First-principles data

At the SCAN level, NiAs-type beryllium telluride in P6_3/mmc (under 20 GPa pressure) shows a V/N of 15.7 Å³ per atom.

According to TPSS, β-MoB2 in R-3m has a density of electronic states g(E) within roughly 0.2 eV on either side of the Fermi level of 0.314 states/eV per atom.

According to hybrid DFT (HSE06), AgAu2Pb in Cmc21 (-2.25% biaxial strain in the (100) plane) has a calculated bandgap energy of 0.00 eV.

At the DFT (r2SCAN) level, HfO6SnZr in I4mm shows a hole conductivity effective mass (directional harmonic mean) of 0.889 m₀.

At the CHGNet 0.3.0 (machine-learned potential) level, O8Pd4Zn in R-3m shows a wavenumber of the lowest-lying optical phonon at the Brillouin zone centre (negative if imaginary) of -213.3 cm^-1.

At the DFT (r2SCAN) level, AsBr2Ca4Sb in I-4m2 shows a ρ of 3.573 g cm⁻³, an average distance from each atom to its closest neighbor of 2.983 Å, a lattice constant a of 6.078 Å, a c-axis length of 13.00 Å and a mean distance between the calcium site and the 6 closest atoms of 3.119 Å.

According to r²SCAN+rVV10, CH3BCl5NSi in P2_1/m (remark: doubtful) has an electron effective mass m* of 2.74 m₀.

At the DFT (PBEsol) level, Cd3S3Se4Zn4 in R3m shows a V/N of 18.9 Å³ per atom.

According to HSEsol, AlGa2Hf in P4/mmm has a calculated bandgap energy of 0.00 eV.

According to DFT (r2SCAN), C4NbW2Zr in C2/m (+2.4% isotropic strain within the (001) plane) (remark: doubtful) has a strain energy Es of 26.49 meV/atom.

At the vdW-DF3-opt1 level, AuCoS2 in P2/c shows a V/N of 16.3 Å³ per atom.

According to DFT (r2SCAN), Fe3Nb2Ni in R-3m (↑↑↓ spin order) (remark: doubtful) has a ΔE vs. the FM-start solution of 158.7 meV per Fe atom.

At the vdW-DF-cx level, Fe2Ni3Pd3 in Pmmm shows a calculated bandgap energy of 0.00 eV.

At the DFT (r2SCAN) level, Cl6MgV in R-3 shows a density of electronic states g(E) within roughly 0.2 eV on either side of the Fermi level of 0.547 states/eV per atom, a spin polarization ratio near the Fermi energy of 100 % and a max. atomic spin moment ms of 1.188 μB.

At the rVV10 level, MnC18N5H16O4 in P-1 (+3% uniaxial deformation along [001]) (remark: without LO-TO splitting) shows a top zone-centre optical mode of 3118 cm^-1.

According to hybrid DFT (HSE06), Sr6SSe3Te2 in C2/m has a mean distance between the strontium site and the 6 closest atoms of 3.194 Å.